Simulation summary

1. CuCoS2(11-20) (space group R-3m), 11.6 Å thick layer: HSE06 theoretical VBM–CBM gap 1.34 eV
2. Ca2Pt4ZnSn3 (space group P-4m2), neutral missing Pt atom (site 2 of 3), 30-site supercell: r2SCAN mean density of states in a window of roughly ±0.4 eV centred on EF 0.444 states/eV per atom
3. TaNb3W5 (space group Imm2): HSE06 theoretical VBM–CBM gap 0.00 eV
4. Cu2LaSbO2SSe (space group Imm2): vdW-DF-cx (remark: doubtful: it includes the strain energy of another functional's geometry) formation energy referenced to the P4mm phases of Cu2Sb2O2SSe and Cu2La2O2SSe -11.83 meV atom⁻¹
5. ordered Hf0.5Ti1.5MoC2N (space group C2): r2SCAN theoretical VBM–CBM gap 0.00 eV
6. In2GaAl3Sb6 (space group P1), neutral missing Sb atom (site 1 of 3), relative to the pure elements, supercell of 36 atoms: PBEsol (remark: doubtful) ΔEf 2.54 eV
7. ordered Cs0.5Rb0.5MgBi (space group P4mm), neutral antisite Rb on the Cs sublattice, 48-site supercell: r2SCAN+D4 theoretical largest eigenvalue gap in the neighborhood of the Fermi level 0.845 eV, theoretical E_gap (HOMO-LUMO) 0.845 eV
8. Li3VS3Se (space group R3m): r2SCAN median energy of optical transitions 5.005 eV
9. ScZr4Cu(110) (space group P4/mmm), 6.7 Å thick layer: vdW-DF-cx mean density of states in a window of roughly ±0.2 eV centred on EF 1.592 states/eV per atom
10. ordered YTe0.5S0.5(11-20) (space group R3m), 7.9 Å thick layer: MS-PBEl work function 3.09 eV
11. CaMgCu2P2 (space group P-3m1), neutral Ca interstitial, 24-atom cell, from the pure elements: PET-MAD-S 1.6 (machine-learned potential) ΔEf 1.72 eV
12. ZnAl4As4Se (space group R3m): PBEsol (remark: without LO-TO splitting) highest-frequency Γ mode without LO–TO splitting 381 cm⁻¹
13. Y2TaPd9 (space group P4/mmm), neutral B interstitial, 24-atom cell: HISS mean density of states in a window of roughly ±0.4 eV centred on EF 0.448 states/eV per atom
14. LaFe2Si (space group R3m), neutral missing Fe atom (site 2 of 2), 32-site supercell: MGGAC (remark: doubtful) net magnetic moment of the simulation cell (spin only) 30.16 μ_B
15. FePtPdCu (space group I-4m2), Co dopant on a Pd site, 1/8 substitution: MS-PBEl mean density of states in a window of roughly ±0.4 eV centred on EF 0.455 states/eV per atom, spin polarization ratio near the Fermi energy -36.76 %, net magnetic moment of the simulation cell (spin only) 32.58 μ_B, largest atomic spin magnetic moment 3.310 μ_B
16. SrAgP (space group P63/mmc), (11-20) surface, 8.7 Å film: LDA (remark: doubtful: it includes the strain energy of another functional's geometry) specific surface energy 1.14 J/m2
17. L21 MgNi2Sb: LDA mean density of states in a window of roughly ±0.2 eV centred on EF 0.433 states/eV per atom, ⟨vF⟩ 6.136 10⁵ m/s
18. SrPd3Si (space group C2/m), Pt dopant on a Pd site (12-fold site), 1/18 substitution: r2SCAN unit-cell parameter a 8.453 Å, b-axis length 8.479 Å, lattice constant c 5.274 Å, average distance from the dopant site to its 2 nearest neighbors 2.395 Å, relative variation of the volume per atom -0.093 %
19. NbMo(100) (space group P4/nmm), 9.0 Å thick layer: LDA (remark: doubtful: it includes the strain energy of another functional's geometry) specific surface energy 2.89 J/m2
20. AgC4N3 (silver tricyanomethanide) (space group Ima2), two-dimensional (2D) nanosheet, 1-layer: HISS theoretical lowest direct bandgap 5.322 eV, directional harmonic mean hole mass ⟨1/mh*⟩⁻¹ 1.226 m_0
21. CsRbY2Se4 (space group P-6m2): N12-SX theoretical lowest direct bandgap 3.612 eV
22. ScTl2BiSe4 (space group P2/m), neutral antisite Bi on the Tl sublattice (site 1 of 2), 32-site supercell: HSEsol theoretical E_gap (HOMO-LUMO) 0.276 eV, net magnetic moment of the simulation cell (spin only) 0.000 μ_B, largest atomic spin magnetic moment 0.000 μ_B
23. NiAgIn2(010) (space group Imm2), 6.5 Å thick layer: PBEsol (remark: doubtful: the cell's symmetry or starting geometry may have kept it from a lower structure) mean density of states in a window of roughly ±0.2 eV centred on EF 0.465 states/eV per atom
24. Cu (space group Fm-3m), Bi substituting for Cu, 1 in 27: r2SCAN (remark: doubtful) energy of substitution 1.96 eV